DFT results

SrPdIn2Ge in #107 | r²SCAN | unscreened plasma energy of free electrons 5.04 eV | least unscreened plasma energy over polarisations 4.89 eV | lowest plasmon 12.27 eV | sunlight absorbed by an opaque piece 44 % | daylight through a 10 nm film 16 % | width of hyperbolic range 0.00 eV
YFeNi4 in #65 | r²SCAN | unscreened plasma energy of free electrons 4.26 eV | least unscreened plasma energy over polarisations 4.18 eV | lowest plasmon 13.56 eV | plasmonic quality −ε1/ε2 at 633 nm 0.30 | sunlight absorbed by an opaque piece 36 % | daylight through a 10 nm film 22 %
Ti4Fe5Zn in #123 | r²SCAN | unscreened plasma energy of free electrons 4.41 eV | least unscreened plasma energy over polarisations 4.24 eV | lowest plasmon 15.31 eV | sunlight absorbed by an opaque piece 42 % | daylight through a 10 nm film 25 % | width of hyperbolic range 0.00 eV
Sr2Ag2Sn in P4/mbm | r²SCAN | unscreened plasma energy of free electrons 3.83 eV | least unscreened plasma energy over polarisations 2.85 eV | lowest plasmon 10.69 eV | plasmonic quality −ε1/ε2 at 633 nm 0.50 | sunlight absorbed by an opaque piece 38 % | daylight through a 10 nm film 37 %
Rh2AgB in #160 | r²SCAN | unscreened plasma energy of free electrons 6.06 eV | least unscreened plasma energy over polarisations 5.66 eV | lowest plasmon 12.19 eV | plasmonic quality −ε1/ε2 at 633 nm 0.46 | sunlight absorbed by an opaque piece 35 % | daylight through a 10 nm film 32 %
YMgPd4 in F-43m | r²SCAN | unscreened plasma energy of free electrons 4.17 eV | lowest plasmon 8.55 eV | plasmonic quality −ε1/ε2 at 633 nm 0.25 | sunlight absorbed by an opaque piece 37 % | daylight through a 10 nm film 24 % | mean interband ε2 from 800 to 2500 nm 48
V3Ru3Pt2 in #47 | r²SCAN | unscreened plasma energy of free electrons 4.93 eV | least unscreened plasma energy over polarisations 4.18 eV | lowest plasmon 12.30 eV | sunlight absorbed by an opaque piece 33 % | daylight through a 10 nm film 9 % | width of hyperbolic range 0.00 eV
Ba2Pd in Pnnm | r²SCAN | unscreened plasma energy of free electrons 1.81 eV | least unscreened plasma energy over polarisations 1.73 eV | lowest plasmon 5.59 eV | plasmonic quality −ε1/ε2 at 633 nm 0.75 | sunlight absorbed by an opaque piece 50 % | daylight through a 10 nm film 58 %
SrPt5 in #191 | r²SCAN | unscreened plasma energy of free electrons 4.83 eV | least unscreened plasma energy over polarisations 4.51 eV | lowest plasmon 12.57 eV | plasmonic quality −ε1/ε2 at 633 nm 0.39 | sunlight absorbed by an opaque piece 32 % | daylight through a 10 nm film 21 %
K3AuI in #11 | r2SCAN+rVV10 | unscreened plasma energy of free electrons 1.79 eV | least unscreened plasma energy over polarisations 0.81 eV | lowest plasmon 1.42 eV | width of clear window above plasmon 0.00 eV | sunlight absorbed by an opaque piece 71 % | daylight through a 10 nm film 68 %
CaLaPtGe2 in C2/m | r²SCAN | unscreened plasma energy of free electrons 2.56 eV | least unscreened plasma energy over polarisations 1.63 eV | lowest plasmon 13.33 eV | sunlight absorbed by an opaque piece 53 % | daylight through a 10 nm film 33 % | width of hyperbolic range 0.00 eV
La2MgIr5B2 in #127 | r²SCAN | unscreened plasma energy of free electrons 3.91 eV | least unscreened plasma energy over polarisations 3.09 eV | lowest plasmon 14.32 eV | sunlight absorbed by an opaque piece 46 % | daylight through a 10 nm film 24 % | width of hyperbolic range 0.00 eV
LiPd2Au5 in #139 | r²SCAN | unscreened plasma energy of free electrons 6.40 eV | least unscreened plasma energy over polarisations 6.05 eV | plasmonic quality −ε1/ε2 at 633 nm 0.71 | sunlight absorbed by an opaque piece 31 % | daylight through a 10 nm film 32 % | width of hyperbolic range 0.00 eV
LaMg6In2 in #123 | r²SCAN | unscreened plasma energy of free electrons 4.60 eV | lowest plasmon 11.32 eV | plasmonic quality −ε1/ε2 at 633 nm 0.71 | sunlight absorbed by an opaque piece 28 % | daylight through a 10 nm film 18 % | width of hyperbolic range 0.00 eV
HoCoGe2 in #63 | r²SCAN | unscreened plasma energy of free electrons 4.73 eV | least unscreened plasma energy over polarisations 2.77 eV | lowest plasmon 16.84 eV | sunlight absorbed by an opaque piece 47 % | daylight through a 10 nm film 37 % | width of hyperbolic range 0.00 eV
Mg3Ag2Ga4Al2 in #164 | r²SCAN | unscreened plasma energy of free electrons 5.17 eV | least unscreened plasma energy over polarisations 3.76 eV | lowest plasmon 13.13 eV | plasmonic quality −ε1/ε2 at 633 nm 0.20 | sunlight absorbed by an opaque piece 32 % | daylight through a 10 nm film 11 %